Computed values

Ga$_6$PN$_5$ (space group No. 157) / PBE+D2 / computed band gap 1.38 eV
PbSn (space group No. 22), biaxially strained by -1% in the (100) plane / DFT (PBEsol) / computed band gap 0.00 eV
orthorhombic perovskite KNbO$_3$, uniaxially strained by +2% along [100] / SCAN / computed band gap 2.49 eV
Fe$_7$Co$_3$Pd$_3$Ni (space group No. 99), (001) plane strained biaxially by +3.6%, remaining dimensions unchanged / DFT (PBE) / computed band gap 0.00 eV
InGaSe$_2$, atomically thin sheet, +3.2% uniaxial strain along the shortest lattice vector, other dimensions fixed / HSE03 / computed band gap 1.73 eV
cubic SrTiO$_3$ (space group No. 221), biaxially strained by +2% in the (111) plane / DFT (PBE) / computed band gap 1.65 eV; vs experimental value: unstrained SrTiO3 (cubic perovskite, Pm-3m): band gap = 3.2 eV
CdI2-type HfS$_2$, uniaxially strained by -2% along [1$\bar{1}$00] / GW (G0W0 from PBEsol) / computed band gap 1.58 eV; vs experimental value: unstrained HfS2 (P-3m1): band gap = 2.0 eV (indirect)
H$_2$TaNbO$_6$ (space group No. 146) / PBE+U / computed band gap 2.30 eV